formula & space group & case & functional & volume [A^3/atom] \\
\hline
SiI3At & Pmn21 & - & HSE06+D3 & 48.9 \\
La$_3$In$_4$Ge$_2$ & #12 & -3% biaxial strain in the (001) plane & DFT (r2SCAN) & 26.4 \\